DFT results

When the (0 1 0) surface of gallium-I (15.3 Å film) is calculated with PBEsol, the electron work function is 4.60 eV. In experiments on Ga (Cmce), the work function is 4.2 eV (metallic).

When a (001) thin film of Cu$_{6}$Ni (about 8 Å thick ({311} on the underlying cubic axes), with Au for the outermost Cu) is calculated with PBEsol, the electron work function is 5.11 eV.

We ran rVV10+SOC on the (100) surface of D022 NbAl3 in I4/mmm (5.8 Å film) and found that its electron work function is 4.52 eV.

We ran PBEsol on the (1 0 0) surface of Co$_{2}$FeWP$_{2}$ in Pmn2$_{1}$ (5.4 Å film) and found that its electron work function is 4.85 eV.

When a (10$\bar{1}$0) thin film of NiFe$_{2}$ (about 10 Å thick ({211} on the underlying cubic axes), with Mn for the outermost Fe) is calculated with PBE, the electron work function is 3.95 eV.

When the (0 0 1) surface of iron (Fe) in Fm$\bar{3}$m (8.5 Å film) is calculated with PBE (remark: doubtful), the electron work function is 4.90 eV. Measurements on Fe (bcc, Im-3m) find a work function of 4.68 eV (single crystal, (001) face).

When the (001) surface of rock-salt MnO in Fm-3m (10.8 Å film) is calculated with PBE+U (remark: not the ground state; doubtful), the electron work function is 2.99 eV.

When bismuth at the germanium position (next to 2 S and 1 Se) in a sheet of Ge$_{2}$SSe (1 in 16) is calculated with r2SCAN (remark: doubtful), the electron work function is 3.44 eV.